Computed values

| Crystal | Space group | Method | Result |
|---|---|---|---|
| orthorhombic Mo1 Pd4 Pt3 | Pmmn | r2SCAN | resistivity times mean free path along worst axis 16.3 ×10⁻¹⁶ Ω m² |
| Ra2MgF6 | I4/mmm | r2SCAN | nearest neighbours (Mg–F) 1.92 Å; nearest neighbours (Ra–F) 2.67 Å |
| monoclinic Cl7 Ge2 Rb2 Tl1 | C2/m | r2SCAN+rVV10 | hole mass (along a) 0.19 m_e; hole mass (along b) 0.19 m_e; hole mass (normal to the ab plane) 26 m_e |
| orthorhombic Cu4 Y11 Zn9 | Cmmm | r2SCAN | mean Bader charge (Y) 1.50 e; mean Bader charge (Cu) -1.37 e; mean Bader charge (Zn) -1.22 e |
| orthorhombic ordered Rb0.5K0.5C | Pnma | r2SCAN | mean Bader charge (Rb) 0.81 e; mean Bader charge (K) 0.80 e; mean Bader charge (C) -0.81 e |
| monoclinic I6 Na3 Y1 | C2 | r2SCAN+rVV10 | energy above hull 9 meV/atom; cohesive energy 3.17 eV/atom; density 4.08 g/cm³; formation energy with spin-orbit coupling -1.507 eV/atom |
| trigonal P7 Rh12 Zr2 | P-3 | r2SCAN | electrons per atom (filled shells, Zr 4d) 2.9; band centre from the Fermi level (filled shells, Zr 4d) -3.10 eV; electrons per atom (filled shells, Rh 4d) 8.2; band centre from the Fermi level (filled shells, Rh 4d) -3.39 eV; electrons per atom (filled shells, P 3p) 3.4; band centre from the Fermi level (filled shells, P 3p) -5.68 eV |
| orthorhombic As1 La2 Ni3 | Fmmm | r2SCAN | interband ε2 (0.5 eV) 71; interband ε2 (0.75 eV) 42; interband ε2 (1 eV) 42; interband ε2 (1.25 eV) 38; interband ε2 (1.5 eV) 27; interband ε2 (2 eV) 18 |